DFT results

tetragonal Ni₆CoFe (P4/mmm, #123) | DFT (r2SCAN) | interband ε2 (0.5 eV) 37 | interband ε2 (0.75 eV) 37 | interband ε2 (1 eV) 39 | interband ε2 (1.25 eV) 29 | interband ε2 (1.5 eV) 35 | interband ε2 (2 eV) 27
tetragonal AgCuHf (P4/nmm, #129) | DFT (r2SCAN) | colour CIELAB (L*) 78 | colour CIELAB (a*) -2 | colour CIELAB (b*) 4 | colour CIELAB (C*) 5
rhombohedral AlZn₂Au₄La (R3̄m, #166) | DFT (r2SCAN) | resistivity times mean free path along worst axis 26.7 ×10⁻¹⁶ Ω m²
orthorhombic GaAuCu₄ (Pmmn, #59) | DFT (r2SCAN) | shear modulus 39.9 GPa | Young's modulus 110 GPa | Poisson ratio 0.38 | density 11.1 g/cm³ | hydrostatic bulk modulus 152 GPa | universal anisotropy index 2.1
MgMnSbO6 (P-31c) | r2SCAN+U | states at the Fermi level 0.48 per eV per atom
hexagonal Pt₂CeB (P6₂22, #180) | DFT (r2SCAN) | log moment slope with log volume 0.52 | hydrostatic bulk modulus 143 GPa
tetragonal MnZnMg₂O₄ (I4̄2m, #121) | r2SCAN+U | net moment 0.00 μB/atom
EuClF (P4/nmm) | DFT (r2SCAN) | site moments (Eu) 6.77 μB